First-principles data

| Crystal | Space group | Case | Theory | Result |
|---|---|---|---|---|
| (010) Sn3AgNi3 surface | Cm | thickness t = 4.1 Å | HSE06 | calculated band gap 0.00 eV |
| CrPO4F | C2/c | - | AK13 | largest on-site spin moment 2.227 Bohr magnetons |